DFT results

Formula & Symmetry & Case & experiment & Functional & Remark & Result \\
\hline
tetragonal AgAu4Mn(101) surface & P4/mmm, No. 123 & 9.4 Å film & - & GGA-PBEsol & not the ground state & work function φ 4.86 eV \\
hexagonal Co9Ir2Ru & P-6m2, No. 187 & - & - & DFT-LDA & - & mean density of states in a window of roughly ±0.4 eV centred on EF 1.247 states/eV per atom; near-EF spin polarization -7.94 %; highest spin moment of any atom 1.637 μB \\
Ba5V5O14 & P-3m1 & Bi substituting for V (site 2 of 3), 1 in 5 & - & HSE & - & mean density of states in a window of roughly ±0.4 eV centred on EF 0.085 states/eV per atom; near-EF spin polarization 99.11 %; net spin magnetic moment per cell 1 μB; highest spin moment of any atom 1.426 μB \\
monoclinic Br4HgInPbTl & Cm, No. 8 & - & - & LDA (VWN) & - & computed bandgap 1.41 eV \\
orthorhombic Al3Ca2MgZn4 & C222, No. 21 & Ge_Al defect (5-fold site), 1 in 9 & - & DFT-LDA & - & mean density of states in a window of roughly ±0.4 eV centred on EF 0.402 states/eV per atom \\
orthorhombic AuGa4Ir3Sr2 & C222, No. 21 & Al_Ga defect (site 1 of 3), 1 in 12 & - & GGA-PBEsol & - & substitution energy -0.35 eV \\
orthorhombic Al5Co6Ga & Cmmm, No. 65 & - & - & GGA-PBEsol & - & formation enthalpy -0.57 eV/atom \\
triclinic AgAl2CuS2Te2 & P1, No. 1 & - & - & HSE & - & volumetric mass density 4.684 g/cm^3; mean distance to the closest neighbouring atom 2.406 Å; unit cell dimension a 5.848 Å; b 5.874 Å; c-axis lattice parameter 6.859 Å; mean Cu–neighbor distance (4 nearest neighbors) 2.503 Å \\
monoclinic AcHO2(100) surface & P2_1/m, No. 11 & 13.0 Å film & - & r2SCAN+D3(BJ)-ATM & - & CBM depth below vacuum 1.14 eV \\
tetragonal NiRu2Si2Ti & P4mm, No. 99 & - & - & r²SCAN & - & computed bandgap 0.00 eV \\
AgGaSc & - & (100) surface slab, about 9 Å thick ({11-20} on the underlying hexagonal axes), with Pd for the outermost Ag & - & GGA-PBEsol & - & work function φ 4.35 eV \\
Ni4Co3In3 & P2/m & - & - & r²SCAN & - & mean density of states in a window of roughly ±0.4 eV centred on EF 0.662 states/eV per atom; near-EF spin polarization -36.53 %; highest spin moment of any atom 2.141 μB \\
Ta3Ru4Al & R-3m & (11-20) surface, 6.6 Å film & - & r²SCAN & - & mean density of states in a window of roughly ±0.2 eV centred on EF 0.544 states/eV per atom \\
tetragonal Pt5Zn(101) surface & P4/mmm, No. 123 & 10.7 Å film & - & GGA-PBEsol & - & work function φ 5.16 eV \\
tetragonal Al8CoHf2 & P4/mmm, No. 123 & Zr_Hf defect, 1 in 8 & - & DFT-LDA & - & mean density of states in a window of roughly ±0.4 eV centred on EF 0.381 states/eV per atom \\
monoclinic S3Sc6Se2(010) surface & C2/m, No. 12 & 11.0 Å film & - & r²SCAN & - & surface energy γ 1.05 J m⁻² \\
Sr2Au4ZnGe3 & P-4m2 & neutral Ge vacancy (4-fold site), 30-atom cell, from the pure elements & - & HSE & doubtful: it includes the strain energy of another functional's geometry & ΔEf 1.14 eV \\
cubic Ag5Y & F-43m, No. 216 & Zn_Ag defect (6-fold site), 1 in 20 & - & r²SCAN & - & mean density of states in a window of roughly ±0.4 eV centred on EF 0.456 states/eV per atom \\
Ti2WCu4Al & P21/m & (010) surface, 5.0 Å film & - & HSE & - & computed bandgap 0.00 eV \\
orthorhombic Cl4Cu2KTl & I222, No. 23 & - & - & HSE & - & computed lowest direct bandgap 4.123 eV \\
rock-salt magnesium selenide & - & - & refractive index 2.48 (halite type, at 589 nm) & M06-SX & - & optical absorption threshold at 10 per micron 4.859 eV; R(589 nm) 17.57 %; optical constant n at 589 nm 2.443; extinction coefficient k at 589 nm 0.000; optical constant n at 193 nm 3.655; extinction coefficient k at 193 nm 2.022 \\
orthorhombic MoS3SeV & Pmm2, No. 25 & P_S defect (site 2 of 3), 1 in 12 & - & MGGAC & - & mean density of states in a window of roughly ±0.4 eV centred on EF 0.410 states/eV per atom \\
monoclinic F8SrY2(001) surface & C2, No. 5 & 5.1 Å film & - & GGA-PBEsol & - & CBM depth below vacuum 1.50 eV \\
hexagonal Ag3Al2Sr & P6/mmm, No. 191 & In_Ag defect, 1 in 18 & - & r²SCAN & - & unit cell dimension a 5.801 Å; c-axis lattice parameter 4.268 Å; mean dopant–neighbour distance over the 8 closest atoms 2.891 Å; per-atom volume change ΔV/V0 0.821 % \\